Computed values

YSc3O6 (space group R-3) by HSE06 => calculated energy gap 5.93 eV